First-principles data

When the (100) surface of LaPtAuAl5 in No. 44 (film thickness 8.3 Å) is calculated with DFT (PBEsol), the electron work function is 4.25 eV.